First-principles data

Task: estimate the MACE-MPA-0+D3(BJ) (machine-learned potential) result for a neutral Se vacancy (next to 2 Cd and 2 Zn) in Cd2HgZnSe4 in Amm2 (32-atom cell, from the pure elements).
Answer: formation energy 3.04 eV

Task: estimate the DFT-LDA result for CrSCl (chromium sulfide chloride) in P3m1.
Answer: net magnetic moment 1.00 μB per atom